Simulation summary

Formula & Space group & System & Theory & Result \\
\hline
V6WFe & No. 38 & (001) biaxial strain, ε = -0.5% & r²SCAN & calculated band gap 0.00 eV \\
Zr3GeO & Cmcm & - & r²SCAN & a-axis lattice constant 3.541 Å; lattice parameter b 11.08 Å; lattice parameter c 8.561 Å; density 7.165 g/cm³; mean nearest-neighbor separation 2.390 Å \\
In4Sb3Se & No. 25 & - & mBEEF & calculated band gap 0.00 eV \\
Cu3BiS4 & No. 215 & - & DFT-LDA & density of states N(E) averaged over approximately EF ± 0.2 eV 0.606 states/eV per atom \\
Fe2Ir3 & C2/m & spins up-up-down & DFT-LDA & magnetization M 0.15 μB/atom \\
Hf2ZrN & No. 65 & - & r²SCAN & a-axis lattice constant 4.860 Å; lattice parameter b 9.081 Å; lattice parameter c 3.200 Å; density 10.87 g/cm³; mean nearest-neighbor separation 2.236 Å \\
Rh3PtCu4 & No. 10 & at 12 GPa & BLYP & density of states N(E) averaged over approximately EF ± 0.2 eV 0.818 states/eV per atom \\
Nb5WCo4 & No. 123 & +1.5% [001] uniaxial strain & HISS & average volume per atom 14.5 Å3/atom \\